First-principles data

[r²SCAN] YZnGe(0001) surface (space group P6₃/mmc), terminated by half a layer of Y, with Ge beneath: half the trace of the surface stress tensor (tensile positive) = -0.7 N/m
[r²SCAN] UAu2Al (space group Pnma), (001) surface, ending in 2 Au over UAl: half the trace of the surface stress tensor (tensile positive) = 0.5 N/m
[r²SCAN] Hf₂ZrN(010) surface (space group Cmmm), Hf-terminated, with ZrN beneath: half the trace of the surface stress tensor (tensile positive) = 2.2 N/m
[r²SCAN] wurtz-stannite Ag₂CdSiS₄(010) surface, Ag₂S₂-terminated, with SiS beneath: half the trace of the surface stress tensor (tensile positive) = 0.0 N/m
[r2SCAN+rVV10] Y6Se5 (space group C2/m), (131) surface, ending in Y6Se5 over Y6Se5: half the trace of the surface stress tensor (tensile positive) = 1.7 N/m
[r²SCAN] La3InB (space group Pm-3m), (111) surface, ending in half a plane of B over La3In: half the trace of the surface stress tensor (tensile positive) = 0.5 N/m
[r²SCAN] YPd₃S₄(110) surface (space group Pm3̄n), terminated by half a layer of PdS₂, with Pd beneath: half the trace of the surface stress tensor (tensile positive) = 1.3 N/m
[r²SCAN] La₅Pt₂(100) surface (space group C2/c), La-terminated, with Pt beneath: half the trace of the surface stress tensor (tensile positive) = 0.4 N/m
[r²SCAN] Zr₆Zn₅Ga(001) surface (space group Immm), Zr₂Zn₂-terminated, with Zr₂ZnGa beneath: half the trace of the surface stress tensor (tensile positive) = 2.1 N/m
[r²SCAN] FeGa₄Al(101) surface (space group I4/mcm), terminated by half a layer of Ga₂Al, with Ga, Fe, Ga, Ga₂Al and Ga beneath: half the trace of the surface stress tensor (tensile positive) = 0.6 N/m
[r2SCAN+rVV10] C₂₆H₂₈CdN₄O₈(1̄11) surface (space group P1̄), H-terminated, with H (out of C₃H), C, HO (out of H₂O₂N), H (out of CH₃), CH₂ (out of CH₃), H, HO, HON (out of H₂O₂N), CH, H, CH₂, 3 C (out of C₃H), N, C₃H and 3 C beneath: half the trace of the surface stress tensor (tensile positive) = 0.0 N/m
[r²SCAN] NdOs2Si2 (space group I4/mmm), (103) surface, ending in Os over Si: half the trace of the surface stress tensor (tensile positive) = 0.7 N/m